{"compound": "cubic perovskite calcium titanate", "method": "DFT (PBE)", "Poisson's ratio (Voigt–Reuss–Hill average)": 0.253, "longitudinal wave velocity of the polycrystalline aggregate [km/s]": 9.025, "polycrystalline shear wave velocity [km/s]": 5.193, "elastic Debye temperature θ_D [K]": 755.5, "measured": "CaTiO3 (orthorhombic, Pnma): transverse speed of sound = 5.07 km/s (polycrystal); CaTiO3 (perovskite, Pnma): Poisson's ratio = 0.25, longitudinal speed of sound = 8.84 km/s (isotropic aggregate value), Debye temperature = 750 K (from elastic constants, from room-temperature mean sound velocity)"}
{"compound": "cubic Cs2NaGaF6", "space_group": "Fm-3m", "method": "DFT (PBE)", "Poisson's ratio (Voigt–Reuss–Hill average)": 0.301, "longitudinal wave velocity of the polycrystalline aggregate [km/s]": 3.520, "polycrystalline shear wave velocity [km/s]": 1.877, "elastic Debye temperature θ_D [K]": 241.0}